{"compound": "2H-molybdenum disulfide", "system": "C_S-V_S complex, 2H polytype, at the measured lattice, charge -1, Cs but nearly C3v symmetry, local vibrational mode: the 2nd highest of 3", "method": "RPBE", "harmonic wavenumber [cm-1]": 703}
{"compound": "monoclinic ZrO2", "space_group": "P21/c", "system": "C on O's site next to N on O's site, charge +2, spin 1/2, on the O site with 3 Zr at a mean 2.09 Å and the O site with 3 Zr at a mean 2.09 Å, about C1 symmetry, nucleus: O with 4 Zr at 2.13 to 2.29 Å, 2.61 Å from the atom with the most spin", "method": "HSE", "net p spin on the atom (in its PAW sphere) [electrons]": 0.010}
{"compound": "the reaction HCOOH* → HCO* + OH* on Mo(110) precovered with 2.3 (EtCp) per nm²", "system": "1.75 nm² cell", "method": "r2SCAN+rVV10//rev-vdW-DF2", "remark": "the same calculation in rev-vdW-DF2 missed its lab check on clean surfaces' barriers; any barrier to entering the layer is left out", "energy of the transition state relative to the gas-phase reactant [eV]": -1.49}
{"compound": "hydroxylated monoclinic HfO₂ (-111) facet with 2.3 terminal OH and 2.3 μ-OH groups per nm²", "system": "C atom (in C3H7AlO; bonded to 3 H and C; one of 2 alike) of the adsorbed product of the step O-H* + O-AlMe(OiPr)* → (O)2Al(OiPr)* + CH4 (earlier: AlMe2(OiPr) monomer binds at O-H and loses Me as CH4), coverage 0.76 × 10¹⁴ cm⁻²", "method": "HSE06 ΔSCF on r2SCAN+rVV10 geometries", "remark": "its lab check passed, but had no case like this; the product may have lower forms", "core-level C 1s binding energy (from the vacuum level of the adsorbate-free surface, calibrated to one measured line) [eV]": 289.81}
{"compound": "HCHO/NiAl(100) (Al-terminated)", "method": "detailed balance with unit sticking on optB88-vdW//rev-vdW-DF2", "remark": "the same calculation in rev-vdW-DF2 missed its lab check on binding energies", "log10 of the desorption rate constant in s⁻¹ (200 °C)": -11.8, "log10 of the desorption rate constant in s⁻¹ (300 °C)": -6.7, "log10 of the desorption rate constant in s⁻¹ (400 °C)": -3.2}
{"compound": "Si(110) slab with the remaining surface sites capped by H atoms", "system": "reaction I* + H* → HI(g) (recombinative desorption) at two bonded surface atoms (Si-I and Ge-H), 1.25 nm² surface cell", "method": "RPBE//r2SCAN+rVV10", "remark": "r2SCAN+rVV10 missed its lab check on barriers; the saddle may be that of another motion", "activation barrier [eV]": 1.91, "reverse barrier (from the adsorbed products) [eV]": 0.02, "overall barrier (largest rise from any state to a later one, desorption included) [eV]": 1.91}
{"compound": "tetragonal titanium trialuminide", "space_group": "I4/mmm", "system": "self-supporting film (orientation (112), thickness 1.37 nm), TiAl3-type structure, 6 atomic layers, 300 K, conduction along [1-10]", "method": "RPBE on rescaled r2SCAN geometries", "remark": "not checked against measurements; functionals differ widely on its moments", "ballistic conductance per width (Fermi level shifted by -0.2 eV) [G₀/nm]": 7.07, "ballistic conductance per width (Fermi level shifted by -0.1 eV) [G₀/nm]": 6.29, "ballistic conductance per width (Fermi level shifted by +0.1 eV) [G₀/nm]": 6.14, "ballistic conductance per width (Fermi level shifted by +0.2 eV) [G₀/nm]": 4.98}
{"compound": "amorphous In-Ga-Zn oxide (In:Ga:Zn = 1:4:1)", "system": "O atom (bonded to 3 Ga; 2.85 Å from the defect) at an O vacancy holding one H (charge -1; as H on metal; the missing O was bonded to 2 Ga and 1 Zn; nearest metals Ga at 1.3 Å, Ga at 1.7 Å, Zn at 2.1 Å, Ga at 3.0 Å and Ga at 3.5 Å)", "method": "LAK on r2SCAN geometries", "remark": "such values missed their lab check; a learned potential made the glass; metals trap two of the electrons, and in HSE06 such forms are almost never as stable as charge +1", "quadrupole coupling C_Q of ¹⁷O [MHz]": 5.85}
{"compound": "aluminum nitride", "system": "Pᵢ, defects of charge +5 at 1×10²⁰ cm⁻³, 300 K, single-mode relaxation time approximation, no scattering by free electrons or holes", "method": "r2SCAN + T-matrix and Boltzmann transport", "remark": "this method missed its lab check on dopants that give free carriers; the defect's scattering is probably a little low; its structure depends on the supercell's size", "phonon frequency (below which 50% of the heat is carried) [THz]": 2.8, "phonon mean free path (below which 50% of the heat is carried) [nm]": 990}
{"compound": "amorphous multicomponent oxide with In, Ga and Zn cations in a mole ratio of 3:2:1", "system": "Zn atom (bonded to 5 O; 3.54 Å from the defect) at an O vacancy holding one H (charge +1; as H on metal; the missing O was bonded to 2 In, 1 Ga and 1 Zn; nearest metals In at 2.0 Å, In at 2.1 Å, Ga at 2.7 Å, Zn at 2.9 Å and Zn at 3.0 Å)", "method": "HSE06 on r2SCAN geometries", "remark": "such values missed their lab check; a learned potential made the glass", "quadrupole coupling C_Q of ⁶⁷Zn [MHz]": 7.3}
{"compound": "octafluorocyclobutane adsorbed on bare wurtzite ZnO(10-10)", "system": "molecularly adsorbed at 0.75 per nm²", "method": "r2SCAN+rVV10", "deformation energy of the surface [eV]": 0.01, "deformation energy of the adsorbate [eV]": 0.02, "interaction energy of the deformed adsorbate and surface [eV]": -0.62, "nonlocal dispersion term of the adsorption energy [eV]": -0.33}
{"compound": "anatase TiO₂:Be,W (1 Be and 1 W at Ti sites, 16-formula-unit cell)", "system": "lowest in energy of the arrangements tried, cell shape and volume relaxed, space group P1", "method": "r2SCAN+rVV10", "remark": "not checked against measurements", "mean bond length of Ti [Å]": 1.943, "shortest bond of Ti [Å]": 1.831, "effective coordination number of Ti": 5.9, "largest displacement of Ti from its ideal site [Å]": 0.16, "mean bond length of W [Å]": 1.877, "shortest bond of W [Å]": 1.763}
{"compound": "an α-In2Se3-type monolayer of AlInSe3 (Se-Al-Se-In-Se from the bottom)", "system": "the polar form is the one with its fourfold metal below, in a form that is polar, but stacked as AbBaC, on its own relaxed lattice", "method": "LDA", "remark": "not checked against measurements", "energy relative to the polar form [meV per 5-atom cell]": -2.44}
{"compound": "N diffusion in Rh toward the stepped (211) surface", "system": "7 N adatoms per cell (9.9 per nm²), the least tightly bound one going from its lowest-energy absorbed state 2.15–4.3 Å deep to the lowest-energy one up to 2.15 Å deep, the rest staying on the surface", "method": "r2SCAN+rVV10 on rescaled rev-vdW-DF2 geometries", "remark": "not checked against measurements; the slab may have a lower magnetic state; metastable, as a structure with another adatom moved lies lower; a whole plane shifted sideways, so it may depend on the slab's size", "overall barrier (without zero-point energy) [eV]": 0.96}
{"compound": "the gas-phase protolysis SiF3OCH3 + CH3OH → SiF2(OCH3)2 + HF", "method": "transition-state theory with Eckart tunneling on PW6B95-D3(BJ)//ωB97X-D3(BJ)", "remark": "the same calculation in ωB97M-V missed its lab check on rates", "log10 of the rate constant in cm³ molecule⁻¹ s⁻¹ (100 °C, high-pressure limit)": -26.2, "log10 of the rate constant in cm³ molecule⁻¹ s⁻¹ (200 °C, high-pressure limit)": -23.8, "log10 of the rate constant in cm³ molecule⁻¹ s⁻¹ (300 °C, high-pressure limit)": -22.2, "log10 of the rate constant in cm³ molecule⁻¹ s⁻¹ (400 °C, high-pressure limit)": -21.1}
{"compound": "an O vacancy with added F near the interface of amorphous La2O3 on amorphous SiO2", "system": "3.1 Å into the amorphous La2O3 from interface 1", "method": "HISS", "remark": "one site in one model; a lower structure may be missing; not checked against measurements", "binding energy (positive if bound) relative to a free F atom (Fermi level at the VBM of amorphous La2O3) [eV]": 2.87, "binding energy (positive if bound) relative to a free F atom (Fermi level at mid-gap of amorphous La2O3) [eV]": 5.55}
{"compound": "the gas-phase protolysis RuCl4 + (CH3)2NNH2 → Ru(CH3N(CH3)NH)Cl3 + HCl", "method": "transition-state theory with Eckart tunneling on r2SCAN-D4//ωB97X-D3(BJ)", "remark": "the same calculation in ωB97M-V missed its lab check on rates; in ωB97M-V at 300 °C it's limited by collisions, so only an upper bound; a ground state's spin is unsure; overstated, as the saddle lies below the reactants", "log10 of the rate constant in cm³ molecule⁻¹ s⁻¹ (100 °C, high-pressure limit)": -9.5, "log10 of the rate constant in cm³ molecule⁻¹ s⁻¹ (200 °C, high-pressure limit)": -9.5, "log10 of the rate constant in cm³ molecule⁻¹ s⁻¹ (300 °C, high-pressure limit)": -9.8, "log10 of the rate constant in cm³ molecule⁻¹ s⁻¹ (400 °C, high-pressure limit)": -10.4}
{"compound": "gas-phase reaction Ru(OH)Cl₃ + H₂O → Ru(OH)₂Cl₂ + HCl", "method": "ωB97M-V//ωB97X-D3(BJ)", "Eckart tunneling factor at the highest transition state (100 °C)": 1, "Eckart tunneling factor at the highest transition state (200 °C)": 1, "Eckart tunneling factor at the highest transition state (300 °C)": 1, "Eckart tunneling factor at the highest transition state (400 °C)": 1}
{"compound": "bare Cu(110)", "system": "band of the symmetric Cu-O stretch of O bonded to two Cu and Mo (one mode per cell) at the reacting site after the step MoO2Cl2 → MoO2Cl* + Cl*, 1.1 nm² cell", "method": "rev-vdW-DF2", "remark": "the product may have lower forms", "mean length of the stretching bonds [Å]": 2.064}
{"compound": "CdI₂-type ZnBr₂ layer stacked antiparallel on ZrS₂ in the AbC AcB configuration", "system": "anion positions in capital letters, lowest plane first, strained to remove the lattice mismatch", "method": "HSE06 on r2SCAN+rVV10 geometries", "remark": "not checked against measurements", "valence band maximum relative to the vacuum above (at Γ) [eV]": -7.087, "share of the valence band maximum on layer 1 from the bottom [%]": 100, "share of the valence band maximum on layer 2 from the bottom [%]": 0.00, "conduction band minimum relative to the vacuum above (at M) [eV]": -5.001, "share of the conduction band minimum on layer 1 from the bottom [%]": 100, "share of the conduction band minimum on layer 2 from the bottom [%]": 0.00}
{"compound": "clean hexagonal La₂O₃(0001)", "system": "band of the rock of CH3 bonded to N (mixed with the N-C stretch of CH3 bonded to N; the highest in wavenumber of 4 such; one mode per cell) at the reacting site after the step SiMe3(NMe2) → SiMe3* + NMe2*, 1.2 nm² supercell", "method": "GGA-PBEsol", "remark": "such values missed their lab check in r2SCAN+rVV10; the product may have lower forms", "harmonic wavenumber [cm-1]": 1138}
{"compound": "diamond cubic Si", "space_group": "Fd-3m", "system": "S on Si's site next to interstitial H, in its lowest form at each charge", "method": "HSE", "remark": "a charge isn't stable at this strain", "change in formation energy at -2% biaxial strain in the (001) plane in the most favourable orientation (charge 0) [meV]": -16, "change in formation energy at +2% biaxial strain in the (001) plane in the most favourable orientation (charge 0) [meV]": -154, "change in formation energy at +1% strain under uniaxial stress along [110] in the most favourable orientation (charge 0) [meV]": -26}
{"compound": "single Ca impurity atom in amorphous BN with sp² bonding", "system": "total charge 0, sample mean over the set of cells", "method": "PBEsol on r2SCAN geometries", "remark": "not checked against measurements; the glass is a bond-switching model; the guest binds to a flaw of the glass in some cells; a lower path may be missing", "barrier to migrate 10 Å from its lowest site [eV]": 2.42}
{"compound": "the reaction N2O* → NO* + N* on Ru(0001) precovered with 0.6 cymene per nm²", "system": "1.59 nm² cell, cymene: p-cymene", "method": "harmonic transition-state theory on RPBE//rev-vdW-DF2", "log10 of the forward rate constant in s⁻¹ (200 °C)": 12.3, "log10 of the forward rate constant in s⁻¹ (300 °C)": 12.4, "log10 of the forward rate constant in s⁻¹ (400 °C)": 12.5, "log10 of the backward rate constant in s⁻¹ (300 °C, per site at unit coverages)": -7.7}